First-principles data

Q: What does DD-r²SCAN give for Ni on Hf's site in monoclinic HfO2 [P21/c] (net spin 1 μB at charge +1 and 2 μB at charge 0) (remark: the same atoms are lower as another defect; the spin is unsure; such values missed their lab check)?
A: The emission linewidth at 0 K for electron capture by the +1 charge state is 0.62 eV.

Task: estimate the HISS result for Si on N's site in β-Si3N4 [P63/m] (on the N site with 3 Si neighbours at a mean 1.73 Å, net spin 1 μB at charge +2 and 0 μB at charge +1) (remark: such values missed their lab check).
Answer: emission linewidth at 0 K for electron capture by the +2 charge state 0.69 eV